DFT results

Q: What does PBEsol on HSE06 geometries give for the F-Se pair (F_{i}–Se_{Si}) in diamond cubic silicon (Fd-3m) (charge 0, spin 1/2, about Cs symmetry, nucleus: Si with 4 Si at 2.36 Å, 4.46 Å from the atom with the most spin, mean of 6 alike) (remark: probably depends on the cell's size; sensitive to the k-mesh)?
A: The net unpaired spin inside the atomic Voronoi polyhedron is 0.003 electrons.

Q: What does PBEsol on HSE06 geometries give for the Ti-N pair (Ti_{In}–N_{O}) in bixbyite indium oxide (charge +1, spin 1/2, on the In site with 6 O at a mean 2.19 Å, about C1 symmetry, nucleus: Ti with 5 O at 1.90 to 2.19 Å and 1 N at 2.02 Å, part of the defect, 2.02 Å from the atom with the most spin) (remark: this charge is never the stable one)?
A: The net unpaired spin inside the atomic Voronoi polyhedron is -0.020 electrons.

Task: estimate the hybrid DFT (HSE06) result for F on O's site next to F on O's site in HfO2 (Pca21) (charge -1, spin 1/2, on the O site with 3 Hf at a mean 2.10 Å and the O site with 4 Hf at a mean 2.18 Å, about C1 symmetry, nucleus: Hf with 6 O at 2.09 to 2.26 Å, 3.19 Å from the atom with the most spin) (remark: this charge is never the stable one; the electron may be partly the host's own).
Answer: net unpaired spin inside the atomic Voronoi polyhedron 0.185 electrons, integrated p spin density inside the atomic PAW sphere 0.002 electrons and Nd↑ − Nd↓ in the atom's PAW sphere 0.137 electrons

Task: estimate the r²SCAN on HSE06 geometries result for a C-site vacancy paired with vanadium replacing Si in 4H-silicon carbide (4H polytype, charge 0, spin 1/2, on the hexagonal site of C and the hexagonal site of Si, about Cs symmetry, nucleus: Si with 4 C at 1.87 to 1.90 Å, 3.13 Å from the atom with the most spin, mean of 4 alike).
Answer: net unpaired spin inside the atomic Voronoi polyhedron 0.006 electrons

Task: estimate the DD-PBE0 on HSE06 geometries result for Al on Zr's site next to Ta on Hf's site in HfZrO4 (Pc) (polar orthorhombic phase, Hf and Zr in alternate (001) planes, charge +1, spin 1/2, about C1 symmetry, nucleus: Zr with 7 O at 2.04 to 2.48 Å, 2.48 Å from the atom with the most spin) (remark: a lower, rearranged state exists).
Answer: net unpaired spin inside the atomic Voronoi polyhedron -0.006 electrons

Task: estimate the hybrid DFT (HSE06) result for the N-Hf pair (N_{O}–Hf_{Zr}) in monoclinic zirconia (P2_1/c) (charge +2, spin 1/2, on the O site with 3 Zr at a mean 2.09 Å, about C1 symmetry, nucleus: Hf with 6 O at 2.06 to 2.25 Å and 1 N at 2.24 Å, part of the defect, 2.24 Å from the atom with the most spin).
Answer: net unpaired spin inside the atomic Voronoi polyhedron -0.004 electrons, integrated p spin density inside the atomic PAW sphere -0.001 electrons and Nd↑ − Nd↓ in the atom's PAW sphere -0.006 electrons

Task: estimate the hybrid DFT (HSE06) result for the Hf-Hf pair (Hf_{Si}–Hf_{Si}) in β-silicon nitride (charge -1, spin 1/2, about C1 symmetry, nucleus: Si with 4 N at 1.68 to 1.75 Å, 3.0 Å from the atom with the most spin).
Answer: net unpaired spin inside the atomic Voronoi polyhedron 0.072 electrons, integrated p spin density inside the atomic PAW sphere 0.006 electrons and Nd↑ − Nd↓ in the atom's PAW sphere 0.013 electrons

Task: estimate the hybrid DFT (HSE06) result for Ti replacing Hf in zircon-type hafnium silicate (charge -1, spin 1/2, about D2d symmetry, nucleus: Ti with 8 O at 2.12 to 2.27 Å, part of the defect and with the most spin).
Answer: net unpaired spin inside the atomic Voronoi polyhedron 0.924 electrons, l = 0 projected spin population in the atom's PAW sphere 0.005 electrons, integrated p spin density inside the atomic PAW sphere 0.005 electrons and Nd↑ − Nd↓ in the atom's PAW sphere 0.897 electrons

Q: What does r²SCAN on HSE06 geometries give for Ti replacing Ga in zincblende gallium phosphide (charge 0, spin 1/2, about D2 symmetry, nucleus: Ga with 4 P at 2.36 to 2.37 Å, 3.88 Å from the atom with the most spin, mean of 4 alike)?
A: The net unpaired spin inside the atomic Voronoi polyhedron is -0.001 electrons.

Q: What does r²SCAN on HSE06 geometries give for the vacancy-Si pair (V_{C}–Si_{C}) in cubic C (carbon) (Fd-3m) (charge +1, spin 1/2, about C2h symmetry, nucleus: Si with 6 C at 1.98 to 2.00 Å, part of the defect, 1.98 Å from the atom with the most spin)?
A: The net unpaired spin inside the atomic Voronoi polyhedron is 0.010 electrons.

Task: estimate the DD-PBE0 on HSE06 geometries result for the vacancy-Sb pair (V_{Ge}–Sb_{Ge}) in diamond-cubic germanium (Fd-3m) (at the measured lattice, charge -1, spin 1, about C3v symmetry, nucleus: Ge with 4 Ge at 2.45 to 2.50 Å, 2.5 Å from the atom with the most spin, mean of 6 alike) (remark: the ground state is unsure; probably depends on the cell's size).
Answer: net unpaired spin inside the atomic Voronoi polyhedron 0.050 electrons